Computed values

We ran r²SCAN ΔSCF on r²SCAN+rVV10 geometries on a C atom (bonded to H, 2 C and Hf; one of 8 alike) of intact adsorbed Hf(MeCp)2Me(OMe) on (-111)-oriented monoclinic HfO2 after surface hydroxylation (2.3 × 10¹⁴ terminal and 2.3 × 10¹⁴ bridging OH groups/cm²) (coverage 0.76 per nm²) (remark: not checked against measurements) and found that its core-level C 1s binding-energy shift (relative to C bonded to H, 2 C and Hf in gaseous Hf(MeCp)2Me(OMe), a mean over 8 such atoms) is -0.25 eV, its initial-state part of the C 1s shift (relative to C bonded to H, 2 C and Hf in gaseous Hf(MeCp)2Me(OMe), a mean over 8 such atoms) is 0.56 eV and its final-state (screening) part of the C 1s shift (relative to C bonded to H, 2 C and Hf in gaseous Hf(MeCp)2Me(OMe), a mean over 8 such atoms) is -0.81 eV.

When a C atom (bonded to 3 H and Si; C-Si 1.85 Å) of intact adsorbed SiMe3(NHSiMe3) on dried a-SiO2 with strained, exposed Si atoms and 1.4 free OH groups per nm² (coverage 0.69 per nm²) is calculated with PBEsol ΔSCF on r²SCAN+rVV10 geometries (remark: not checked against measurements; one small patch, and a learned potential made the glass; the surface is metastable, as it has a lower form), the core-level C 1s binding-energy shift (relative to C bonded to 3 H and Si in gaseous SiMe3(NHSiMe3)) is 0.24 eV.